Simulation summary

Q: What does r2SCAN+rVV10 give for Hg$_3$Se$_2$S in Imm2?
A: The ρ$_{calc}$ is 7.88 g/cm3, the decomposition energy (negative if stable) is 33 meV/atom, the E$_{coh}$ is 2.00 eV per atom and the DOS at E$_F$ is 0.01 per eV per atom.

Q: What does r2SCAN meta-GGA give for Cl$_{i}$ in Ti$_2$SiC in P6$_3$/mmc?
A: The ΔV$_{rel}$(Cl_i) is 21.1 Å³ and the change in the cell's net magnetic moment due to a single chlorine interstitial is 0.00 μ_B.

Q: What does r2SCAN meta-GGA give for C1b MnPtSb?
A: The formation energy of the most stable exchange antisite pair is 2.16 eV.

Q: What does r2SCAN meta-GGA give for Ca$_3$CTe in Pm$\bar{3}$m?
A: The modulus of rigidity (G) is 41 GPa and the tensile modulus is 96 GPa.

Task: estimate the r2SCAN meta-GGA result for Ca15Bi32ZnO64 in C2/m.
Answer: formation enthalpy -1.81 eV per atom

Q: What does the study of adsorption in HSE06+D4 (starting from r2SCAN+rVV10's structures) give for the AgCd$_2$InSe$_4$ (101) surface in I$\bar{4}$2m?
A: The ΔE$_{ads}$(CO) at the HSE06-D4 level is -0.34 eV.

Q: What does a search for hops corrected in HSE06 (with a learned potential, which alone relaxed some or all structures) give for perovskite GdScO$_3$ (ion: H, by: interstitial, directions: 1)?
A: The hydrogen interstitial migration energy along the most favorable pathway (HSE06) is 0.501 eV.

Task: estimate the r2SCAN meta-GGA result for marcasite LiO$_2$ in Pnnm.
Answer: bulk modulus B$_0$ 54 GPa

Task: estimate the r2SCAN meta-GGA result for the NdB$_6$ (211) surface in Pm$\bar{3}$m.
Answer: surface energy per unit area 2.05 J m-2

Task: estimate the r2SCAN meta-GGA result for PrTh in R$\bar{3}$m (remark: 4f moments left out).
Answer: net magnetization 0.00 μB/atom

Task: estimate the r2SCAN meta-GGA result for Sr$_2$Au$_3$Ge$_5$ in Ibam.
Answer: ρ$_{calc}$ 8.67 g/cm3, decomposition energy (negative if stable) 29 meV/atom, E$_{coh}$ 3.78 eV per atom and DOS at E$_F$ 0.30 per eV per atom

Q: What does r2SCAN meta-GGA give for the kesterite Cu$_2$BeSnSe$_4$ (101) surface?
A: The surface energy per unit area is 0.43 J m-2.

Task: estimate the r2SCAN+rVV10 result for GaAsSe in Pbam.
Answer: bulk modulus B$_0$ 26 GPa

Task: estimate the r2SCAN meta-GGA result for LaNiCd in P$\bar{6}$2m.
Answer: computed band-gap energy 0.00 eV

Task: estimate the r2SCAN meta-GGA result for the (110) surface of NaTa3N5 in Cmcm.
Answer: surface energy per unit area 1.18 J m-2

Q: What does r2SCAN+rVV10 give for ScSiI in P-3m1?
A: The bulk modulus B$_0$ is 40 GPa.

Task: estimate the r2SCAN meta-GGA result for V2Cr2C3 in Cmcm (remark: the magnetic order is undecided).
Answer: maximum local magnetic moment 1.70 μ_B

Task: estimate the r2SCAN meta-GGA result for rock-salt ThC.
Answer: ρ$_{calc}$ 10.51 g/cm3, E$_{coh}$ 7.19 eV per atom and DOS at E$_F$ 0.395 per eV per atom
As measured, ThC (Fm-3m) has a density of 10.67 g/cm³ (NaCl type, x-ray) and a cohesive energy of 1435 kJ/mol (heats of formation).

Q: What does r2SCAN meta-GGA give for Li3Mg5PbBi3 in R3m?
A: The ρ$_{calc}$ is 5.15 g/cm3, the decomposition energy (negative if stable) is 22 meV/atom and the E$_{coh}$ is 2.34 eV per atom.

Q: What does r2SCAN+rVV10 give for Ag$_2$CdGeSe$_4$ in I$\bar{4}$?
A: The V/N is 26.0 A^3/atom.

Q: What does r2SCAN meta-GGA give for interstitial O in Ca2ZnGa3 in Cm?
A: The O binding energy (one added atom) is 3.33 eV, the ΔV$_{rel}$(O_i) is 9.7 Å³ and the change in the cell's net magnetic moment due to a single oxygen interstitial is 0.00 μ_B.

Task: estimate the RPBE result for WMnPt$_6$ in P4/mmm (compare: mixture).
Answer: GGA-RPBE atomic volume 15.71 A^3/atom, E$_{form}$ (GGA-RPBE) -0.294 eV per atom and highest RPBE on-site magnetic moment 3.82 μ_B

Q: What does r2SCAN meta-GGA give for Li$_2$BaBi$_2$ in P4/nmm?
A: The average formation energy E$_f$ for a vacancy set is 0.90 eV.

Task: estimate the HSE06 hybrid DFT result for Li$_7$NbP$_4$ in P$\bar{4}$3m.
Answer: computed smallest direct gap 2.14 eV, computed SOC-corrected band gap 1.98 eV, ρ$_{calc}$ 2.18 g/cm3 and decomposition energy (negative if stable) 27 meV/atom